According to DFT (PBEsol), TiSnO4 [P21/c] has a formation energy from the elements of -2.3 eV/atom.
According to PET-OMat-S (machine-learned potential), NiPV [F-43m] has a formation energy from the elements of -0.3 eV/atom.
At the DFT (PBE) level, cadmium metasilicate (CdSiO₃) [C2/m] shows a formation energy from the elements of -2.0 eV/atom. Measurements on CdSiO3 (phase not stated) find a formation enthalpy of -1189 kJ/mol (298 K).
According to r2SCAN meta-GGA, Al₃C₄O₄V₃ [Pm] (remark: doubtful: it includes the strain energy of another functional's geometry) has a formation energy from the elements of -1.2 eV/atom.
At the DFT (PBE) level, Al₅As₄P [I-4] (remark: doubtful: it includes the strain energy of another functional's geometry) shows a formation energy from the elements of -0.5 eV/atom.
According to MACE-MPA-0 (machine-learned potential), hafnium oxide (HfO₂) [P4₂/nmc] has a formation energy from the elements of -3.7 eV/atom. Experiment gives HfO2 (phase not stated) a formation enthalpy of -1113.7 kJ/mol.
At the PET-OMAD-S (machine-learned potential) level, a sheet of 2H-WS2 [P63/mmc] (1 layer) (remark: doubtful: it includes the strain energy of another functional's geometry) shows a formation energy from the elements of -0.9 eV/atom.
At the DFT (PBEsol) level, In₃PSb₂ [P3m1] shows a formation energy from the elements of -0.1 eV/atom.
According to DFT-LDA, a sheet of Sb8Se6TeS5 has a formation energy from the elements of -0.2 eV/atom.
At the DFT (PBEsol) level, CGe₃Pb₂SiSn [Amm2] shows a formation energy from the elements of 0.5 eV/atom.
At the r2SCAN meta-GGA level, In3Al3N4P2 [P3m1] shows a formation energy from the elements of -0.4 eV/atom.
According to DFT (PBEsol), Zr2NiZnAl2 [C2/m] has a formation energy from the elements of -0.4 eV/atom.
According to PET-MAD-S 1.6 (machine-learned potential), Na5LiCl4Br2 [C2] has a formation energy from the elements of -2.0 eV/atom.
At the PW91 level, AlInO₃ [R3c] shows a formation energy from the elements of -2.3 eV/atom.
According to r2SCAN meta-GGA, Al3GaTe4 [I-42m] has a formation energy from the elements of -0.1 eV/atom.
According to PBE+D3, a sheet of GeSe₆Sn₂ [C2/m] (1-layer slab) (remark: doubtful: it includes the strain energy of another functional's geometry) has a formation energy from the elements of -0.2 eV/atom.